Simulation summary

According to r2SCAN + T-matrix and Boltzmann transport, a Ga-for-C substitution in 4H-silicon carbide (4H structure, defect on C_h with net charge +2 and 3 unpaired electrons, carrier scattering not included, mean over crystal directions) (remark: this method missed its lab check on dopants that give free carriers; the defect's scattering is probably a little low; leaves out scattering by the defect's spin or reorientation) has a lattice thermal conductivity at 300 K (1e17 defects/cm³) of 424 W/(m K), a lattice thermal conductivity at 300 K (1e18 defects/cm³) of 397 W/(m K), a lattice thermal conductivity at 300 K (1e19 defects/cm³) of 315 W/(m K) and a lattice thermal conductivity at 300 K (1e20 defects/cm³) of 167 W/(m K).

According to RPBE//rev-vdW-DF2, adsorbed Pt(CH$_2$)(CH$_3$) on Pt(111) (remark: the same calculation in rev-vdW-DF2 missed its lab check) has a formation energy (against Pt(s), CH4(g) and H2(g)) of 2.05 eV.

According to transition-state theory on r2SCAN+rVV10, tetrakis(dimethylamido)hafnium adsorbed on a full inhibitor layer of (dimethylamino)trimethylsilane (bound by SiMe3(NMe2) + H* → SiC3H9* + C2H7N; 2.5 per nm²), less one molecule per cell, on amorphous-like RuO$_2$ layer on Ru(0001) with 3.8 surface OH per nm² (modelling Ru's native oxide) (1.57 nm² surface unit cell) (remark: not checked against measurements; one patch of a glass that a learned potential made; with estimated vibrations) has a Arrhenius activation energy of molecular desorption (250 °C) of 0.94 eV, a log10 of the prefactor of molecular desorption in s⁻¹ (250 °C) of 19.1, a log10 of the rate constant of molecular desorption in s⁻¹ (150 °C) of 7.8, a log10 of the rate constant of molecular desorption in s⁻¹ (250 °C) of 10.0 and a log10 of the rate constant of molecular desorption in s⁻¹ (350 °C) of 11.5.

At the r2SCAN with spin–orbit coupling + Boltzmann transport with a constant mean free path level, ε-zirconium dihydride (DFT-r2SCAN optimised crystal structure) (remark: not checked against measurements) shows a transverse orbital magnetoresistance Δρ/ρ (averaged over three axes, with field times mean free path at 100 T nm) of 1.5 %, a transverse orbital magnetoresistance Δρ/ρ (averaged over three axes, with field times mean free path at 1000 T nm) of 72 %, a longitudinal orbital magnetoresistance Δρ/ρ (averaged over three axes, with field times mean free path at 100 T nm) of 0.75 % and a longitudinal orbital magnetoresistance Δρ/ρ (averaged over three axes, with field times mean free path at 1000 T nm) of 24 %.